r2SCAN+rVV10 gives the 180° domain wall on (110) in polar orthorhombic (Pca21) Zr0.75Hf0.25O2 (a twin that exchanges a and b, by the operation (b,-a,-c), cations ordered with one Hf in each 12-atom cell) (remark: not checked against measurements) a change in polarization across the wall (with oxygen staying in its cation tetrahedron) of 107.8 μC/cm² and an expansion across the wall of 7 pm.

r2SCAN+rVV10 predicts that the 180° ferroelectric domain wall parallel to (010) in the polar orthorhombic (Pca2_1) phase of HfO2 (with the tetragonal pattern reversed and the polar layers shifted by half a cell, strained across the polar axis by 0% along a and -3% along b) (remark: not checked against measurements) has a change in polarization across the wall (with oxygen staying in its cation tetrahedron) of 118.8 μC/cm² and an expansion across the wall of 7 pm.

DFT-PBEsol predicts that the (10-10) 180° domain wall in wurtzite AgI (IDB* (zigzag) inversion domain wall, biaxial strain -3% normal to the polar axis) (remark: not checked against measurements) has a change in polarization across the wall of 50.4 μC/cm².

r2SCAN+rVV10 gives the 180° ferroelectric domain wall parallel to (010) in the polar orthorhombic (Pca2_1) phase of ZrO2 (with the tetragonal pattern reversed and the polar layers shifted by half a cell, strained across the polar axis by 0% along a and +1.5% along b) (remark: not checked against measurements) a change in polarization across the wall (with oxygen staying in its cation tetrahedron) of 102.3 μC/cm² and an expansion across the wall of 2 pm.